BeMn4Se2Te3 [Cm]
functional: DFT-HSE06
remark: not the ground state; without LO-TO splitting
highest Γ-point phonon frequency: 464 cm⁻¹

BaLaS2F [P4/nmm]
functional: DFT-r2SCAN
frequency of the lowest Γ-point optical mode (negative values denote imaginary frequencies): 17.16 cm⁻¹

IrNi2InB (iridium nickel indium boride) [P4/mmm]
functional: OFR2
ΔEf: -0.21 eV atom⁻¹

MgInGa4S8 (magnesium indium gallium sulfide) [F-43m], -1% [111] uniaxial strain
functional: MVS
density of states within about 0.4 eV of the Fermi energy: 0.174 states/eV per atom

Rh-Ag compound RhAg5 [P4/mmm]
functional: HSEsol
total magnetic moment per atom: 0.19 μB per atom

CsSr2O6I [R3]
functional: DFT-r2SCAN
modulus of rigidity (Hill average): 21.91 GPa
Young's modulus (Voigt–Reuss–Hill average): 58.94 GPa
c11: 105.1 GPa
c12: 50.56 GPa
c13: 47.43 GPa
c33: 77.97 GPa

Co-Ti-Fe compound Co4Ti3Fe [Im-3m]
functional: optB88-vdW
remark: doubtful: it includes the strain energy of another functional's geometry
ΔEf: -0.31 eV atom⁻¹

RuPdNi2Si2 (ruthenium palladium nickel silicide) [P4mm]
functional: MACE-MPA-0 (machine-learned potential)
V/N: 12.4 Å³ per atom